Within r2SCAN with HSE06 band edges, the S_{O} defect in cotunnite HfO2 (Pnma) (site 4c at 0.48 0.25 0.84, in the growth that favours it most) (remark: further charges may be stable) is found to have a formation energy with Fermi level at valence band top (charge +4) of -2.96 eV, a formation energy with Fermi level at valence band top (charge +3) of -1.31 eV, a formation energy with Fermi level at valence band top (charge +2) of -0.63 eV, a formation energy with Fermi level at valence band top (charge +1) of 1.19 eV and a formation energy with Fermi level at valence band top (charge 0) of 2.30 eV.
The (10-11) surface of NaInO2 (R-3m) (ending in half a plane of Na over O, from the bulk band edges) was studied in r²SCAN, where its ionization energy equals 5.2 eV.
Within r²SCAN, the Cu–Sn antisite pair in Sn2CuZr (P4/nmm) (charge: 0) is found to have an energy to exchange two nearby atoms of 1.27 eV.
Within r²SCAN, PtGdSb(111) (F-43m) (Sb termination above Pt and, on the other side, Gd termination above Pt) is found to have a mean surface energy of 1.44 J/m² and a mean tensile surface stress averaged over directions of 1.0 N/m.